{"compound": "AuCoO2", "space_group": "R-3m", "system": "neutral O vacancy, 28-atom cell", "method": "B3LYP", "calculated widest band gap in the vicinity of the Fermi level [eV]": 1.971, "calculated electronic gap between occupied and empty levels [eV]": 1.971}
{"compound": "Fr3MnO4", "space_group": "Imm2", "system": "N substituting for O (6-fold site), 1 in 16", "method": "N12", "calculated widest band gap in the vicinity of the Fermi level [eV]": 1.053, "calculated electronic gap between occupied and empty levels [eV]": 0.231}
{"compound": "Cs2CaCd2O4", "space_group": "C2/m", "method": "DD-RSH-CAM", "calculated widest band gap in the vicinity of the Fermi level [eV]": 4.038, "calculated electronic gap between occupied and empty levels [eV]": 4.038}
{"compound": "titanite-type CaGe2O5", "space_group": "C2/c", "system": "C_Ge center (6-fold site), 1 in 8", "method": "HISS", "calculated widest band gap in the vicinity of the Fermi level [eV]": 5.132, "calculated electronic gap between occupied and empty levels [eV]": 5.132}